Calculations on the elementary step CH3CH2OH* → CH3CHOH* + H* on CH2CHCHCH2-covered Mo(110) with 1.8 preadsorbed CH2CHCHCH2 per nm² (lateral cell area: 1.12 nm²) with RPBE//rev-vdW-DF2 yield a transition-state energy relative to the adsorbed reactant of 0.82 eV, an ETS − E(separately adsorbed products) of 0.98 eV and a ΔETS relative to the clean surface (gas-phase reference for both) of 0.21 eV.

Calculations on the dissociation of adsorbed CH3C(CH)CHC(CH2)CH3 into adsorbed CH3C(C)CHC(CH2)CH3 and H on Ru(0001) with rev-vdW-DF2 (remark: this method missed its lab check) yield a transition-state energy relative to the adsorbed reactant of 0.18 eV.

Calculations on the reaction RhCp(CO)* → Rh(Cp)* + CO* on Rh(211) with optB88-vdW//rev-vdW-DF2 (remark: the same calculation in rev-vdW-DF2 missed its lab check) yield a transition-state energy relative to the adsorbed reactant of 0.37 eV.

Calculations on AlH2(acac)(ads) → AlH2(ads) + acac(ads) on Cu(111) (acac: acetylacetonate) with optB88-vdW//rev-vdW-DF2 (remark: the same calculation in rev-vdW-DF2 missed its lab check; only an estimate, as no saddle converged; further bonds break past the saddle) yield a transition-state energy relative to the adsorbed reactant of 1.95 eV and a saddle-point energy with respect to the gaseous reactant of 0.58 eV.

Calculations on the reaction Ir(cyclo[CCH2CH2CHCHCH2CH2CH])* → Ir* + cyclo[CCH2CH2CHCHCH2CH2CH]* on Ir(111) precovered with 3.9 C per nm² (1.03 nm² cell) with rev-vdW-DF2 (remark: this method missed its lab check on clean surfaces' barriers; the layer rearranges into a higher form than its reference, and a lower one may exist; the search may have missed a lower arrangement of the layer; a lower path may have been missed; DFT didn't follow the whole path) yield a transition-state energy relative to the adsorbed reactant of 2.23 eV and an ETS − E(separately adsorbed products) of 0.70 eV.